Calculated properties

r2SCAN+rVV10 gives the ligand transfer F* + SOCl2 → Cl* + SOFCl, which hands Cl to a top Ga atom (originally bonded to 5 F) on GaF3(01-12) at its fivefold site (2.01 nm² cell) a Cl-Ga distance at the transition state (a bond that the reaction forms) of 2.18 Å, a S-F distance at the transition state (a bond that the reaction forms) of 2.31 Å, a S-Cl distance at the transition state (a bond that the reaction breaks) of 3.09 Å and a lower bound on the transition state's imaginary frequency of 28 cm-1.